DFT results

1. trigonal PtNiCu₂Al₆ in No. 156: hybrid DFT (HSE06) density of states within about 0.2 eV of the Fermi level 0.154 states/eV per atom
2. monoclinic CdPb₂SnTe₃S in No. 6: SCAN (remark: doubtful: it includes the strain energy of another functional's geometry) formation energy -0.4 eV per atom
3. TaZrAl4 in F-43m, on the lattice of HfZrAl4: DFT (r2SCAN) mean distance to the nearest neighbour 2.788 Å, mean distance from the Ta site to its 16 nearest neighbours 3.127 Å
4. TiPt3Au2 in Cmmm: DFT (LDA) density of states within about 0.2 eV of the Fermi level 0.471 states/eV per atom
5. CoTa in Pm-3m: PBEsol+DMFT (remark: not the ground state) largest lasting moment of a d shell in the paramagnet 0.823 μB, largest instantaneous moment of a d shell 1.590 μB, mass enhancement of the quasiparticles 2.194
6. monoclinic TaPtS₄ in No. 10: r2SCAN+rVV10 formation energy -0.8 eV per atom
7. tetragonal Ca₅Bi₂O₂ in No. 123, +2.4% biaxial strain in the (001) plane: RS-DDH calculated smallest direct gap 1.426 eV, median energy of the optical transitions 4.240 eV
8. tetragonal BaMgAu in No. 129: DFT (r2SCAN) formation energy -0.6 eV per atom
9. trigonal Bi₅SbS₄Te₅ in No. 156, +1% biaxial strain in the (0001) plane: HSE06+D3 calculated band gap 0.6 eV
10. triclinic C₃Te₈ in No. 2, at 1 GPa: r2SCAN+D3(BJ) volume 28 Å³ per atom
11. orthorhombic calcium tetraborate in No. 63: DFT (r2SCAN) hole mass (harmonic mean over directions) 2.796 m_e
12. Mg4ZnSe2Te3 in Cm: DFT (r2SCAN) density 3.944 g/cm³, mean distance to the nearest neighbour 2.619 Å, lattice constant a 22.99 Å, lattice constant b 4.365 Å, lattice constant c 6.120 Å, β of the conventional cell 105.3 °
13. orthorhombic tin monosulfide in No. 38: EV93 density of states within about 0.2 eV of the Fermi level 0.043 states/eV per atom
14. monoclinic Sr₂ZnGeN in No. 11: hybrid DFT (HSE06) lowest optical phonon at the zone centre (negative if imaginary) 50.88 cm⁻¹
15. FePt7Si2 in I4/mmm: DFT (PBEsol) density 16.42 g/cm³, mean distance to the nearest neighbour 2.500 Å, lattice constant a 3.931 Å, lattice constant c 19.34 Å, mean distance from the Fe site to its 12 nearest neighbours 2.767 Å
16. tetragonal Ba₂CdN₂ in No. 139, +0.5% uniaxial strain along [110]: GLLB-SC (remark: doubtful) hole mass (harmonic mean over directions) 0.901 m_e
17. Cs2LiRhF6 in P-3m1, -1% uniaxial strain along [11-20]: EV93 (remark: doubtful) electron effective mass 7.46 electron masses
18. Fe3Mo in Pm-3n, on the lattice of CrFe3: PBEsol+SOC (remark: doubtful) density of states within about 0.2 eV of the Fermi level 0.599 states/eV per atom, largest spin moment on one atom 2.018 μB, largest orbital moment on one atom, in size 0.060 μB
19. C in R-3m, +1.2% shear strain between [1-100] and [11-20]: hybrid DFT (HSE06) calculated band gap 0.0 eV; vs experiment: unstrained C (diamond, Fd-3m): band gap = 5.45 eV
20. orthorhombic NiIn₅ in No. 51: vdW-DF3-opt2 calculated band gap 0.0 eV
21. monoclinic acetonitrile in No. 14: HSE06+D3(BJ) calculated smallest direct gap 8.592 eV
22. rhombohedral RaSnCl₆ in No. 148: TASK (remark: doubtful) hole mass (harmonic mean over directions) 4.091 m_e
23. tetragonal Bi₈O₈Te₃S in No. 123, +3% shear strain between [110] and [001]: DFT (r2SCAN) (remark: doubtful: the gap is so narrow that the bands may be crossed or inverted) calculated smallest direct gap 1.044 eV
24. orthorhombic CsInHgSe₂ in No. 67: GAM (remark: doubtful: it includes the strain energy of another functional's geometry) formation energy -0.3 eV per atom